First-principles data

| Crystal | Symmetry | Method | Result |
|---|---|---|---|
| orthorhombic NiZrSi2 | No. 31 | DFT (PBEsol) | electronic DOS in a window of about ±0.2 eV centered on the Fermi energy 0.304 states/eV per atom |
| rhombohedral GeSb2STe3 | No. 160 | DFT (LDA) | formation energy from the elements -0.14 eV per atom |